Calculations on ordered Ge0.5Si0.5O2 (P1) (C2 atomic arrangement with 75% mixed pairs) with DFT-PBE yield a total energy with respect to the P21-ordered phase of -2.031 meV per atom.